1. α-quartz SiO2(0001) with a geminal silanol density of 9.7 nm⁻², gain peak (mostly the umbrella of CH3 bonded to Si) in the infrared difference spectrum (after less before, reacting groups only, field normal to the surface, 20 cm-1 line width) of the step O-H* + SiMe3(NMe2) → O-SiMe3* + HNMe2, in-plane cell area of 1.4 nm²: r2SCAN+rVV10 (remark: such values missed their lab check in r2SCAN+rVV10; the product may have lower forms) harmonic vibrational frequency 1274 cm-1